Within r²SCAN molecular dynamics, the Si primary knock-on atom (PKA) in SiC in P6₃mc (4H polytype, PKA on one of the polytype's inequivalent sites, bonded to 4 C, 192-atom supercell at 0 K, recoil about 3° from [11-20] and 37° from a bond to a neighbour, impact parameter 0.2 Å with the Si atom 3.1 Å ahead, single trajectory at 56.3 eV recoil energy) is found to have a number of C lattice sites left unoccupied of 1, a number of Si lattice sites left unoccupied of 0.00, a final count of defect atoms (interstitials + shifted atoms + antisites) of 2, a like-atom replacement count of 0.00 and a final PKA displacement of 0.1 angstrom.